## Pt2CuAl (P4/mmm), Sn substituting for Pt, 1 in 16
r2SCAN+rVV10 results
density of states N(E) averaged over approximately E_F ± 0.4 eV: 0.269 states/eV per atom

## BaAgBiS3 (P2_1/m), (100)-oriented surface, 8.2 Å film
optB88-vdW results
EA: 4.87 eV

## Hf4GeC2S (P-6m2), neutral native C interstitial (C_{i}), 32-atom cell, from the pure elements
PET-OMAD-S (machine-learned potential) results
defect formation energy: 1.26 eV

## V2Mo3Cr4 (P-3m1), (10-10)-oriented surface, 14.5 Å film
r2SCAN+rVV10 results
WF: 4.16 eV

## UMoC2 (Pnma), (010) surface, 7.9 Å film
r2SCAN results
mean nearest-neighbor separation: 2.120 Å
distance between the top and bottom atomic planes of the slab: 6.260 Å
shortest interatomic distance: 1.987 Å

## Cd3ZnS2Te2 (P3m1)
r2SCAN+SOC results
remark: doubtful: the gap is so narrow that the bands may be inverted
hole effective mass (harmonic mean over directions): 0.248 m_e

## SrNi3Si2 (P6_3/mmc)
r2SCAN+rVV10 results
density of states N(E) averaged over approximately E_F ± 0.4 eV: 0.448 states/eV per atom

## Mg3SeTe2 (Cc), Ca-on-Mg substitution (Ca_{Mg}) (site 1 of 3), 1 in 18
PBE0 results
computed largest energy gap near the Fermi level: 3.837 eV
computed HOMO-LUMO energy gap ΔE_HL: 3.837 eV

## sodium tetraiodoaluminate (I-4), (100)-oriented surface, 7.1 Å film
HISS+SOC results
computed minimum direct energy gap: 5.439 eV

## CsAgPbF6 (P312)
PBEsol results
c13: 14.10 GPa
c33: 20.03 GPa
c44: 8.60 GPa
isotropic Poisson ratio (VRH): 0.371

## SnTe5 (P2/m), (100)-oriented surface, 21.9 Å film
r2SCAN results
WF: 5.30 eV

## Mg2Pt4Pd2B, (101) slab, about 9 Å thick ({111} on the underlying cubic axes)
HSE06 results
computed electronic band gap: 0.00 eV

## Ru7IrSi8 (Fmmm)
TASK results
remark: doubtful
density of states N(E) averaged over approximately E_F ± 0.4 eV: 0.409 states/eV per atom

## trirutile zinc tantalate, Cd-on-Ta substitution (Cd_{Ta}), 1 in 8
PBEsol results
remark: doubtful: the moment doesn't fit the electron count, so bands are partly filled on this k-mesh
total spin magnetic moment of the cell: 1.362 μB
largest local magnetic moment (spin contribution): 0.191 μB

## Nb4BSi (P4/mcc), W-on-Nb substitution (W_{Nb}), 1 in 16
MS1 results
remark: doubtful: the cells may differ in a second way, such as a distortion that only some of them made, so their differences needn't come from the stated change
density of states N(E) averaged over approximately E_F ± 0.4 eV: 0.473 states/eV per atom

## Sc4RuCu2Ga (R-3m)
PET-OMAD-S (machine-learned potential) results
volume: 16.8 A^3/atom